DFT results

Boltzmann equation in r2SCAN, with Sn's mass set to 28 predicts that SnSi2N2 (Cmc21) (temperature: 300, mass of: Sn, mass: 28.0) has a relative coherence contribution to the lattice thermal conductivity at 300 K (BTE, r2SCAN, one element's mass changed) of 0.17 %, a r2SCAN BTE 4ph share of heat-carrying phonon scattering at T = 300 K with mass substitution on one element of 3.5 %, a mean free path Λ50 at which the normalized cumulative κ_lat reaches 0.5 (r²SCAN BTE, one element's mass modified, T = 300 K) of 491.1 nm, a κL along a at 300 K (BTE, r2SCAN, one element's mass modified) of 52.62 W/m-K, a κL along b at 300 K (r2SCAN, phonon BTE, modified mass for one element) of 73.55 W/m-K and a phonon thermal conductivity in the c direction at 300 K from the BTE with r2SCAN force constants and one element assigned a different mass of 91.27 W/m-K.
Boltzmann equation in r2SCAN, with N's mass set to 31 predicts that ZrW₂N₄ (Pbcn) (temperature: 300, mass of: N, mass: 31.0) has a relative coherence contribution to the lattice thermal conductivity at 300 K (BTE, r2SCAN, one element's mass changed) of 1.51 %, a r2SCAN BTE 4ph share of heat-carrying phonon scattering at T = 300 K with mass substitution on one element of 4.6 %, a mean free path Λ50 at which the normalized cumulative κ_lat reaches 0.5 (r²SCAN BTE, one element's mass modified, T = 300 K) of 64.4 nm, a κL along a at 300 K (BTE, r2SCAN, one element's mass modified) of 7.85 W/m-K, a κL along b at 300 K (r2SCAN, phonon BTE, modified mass for one element) of 21.22 W/m-K and a phonon thermal conductivity in the c direction at 300 K from the BTE with r2SCAN force constants and one element assigned a different mass of 25.73 W/m-K.